First-principles data

crystal; space group; case; theory; calculated smallest valence-to-conduction band gap at the same k-point [eV]
NbTlO4; Pnc2; with the lattice vectors of InNbO4; WC; 2.433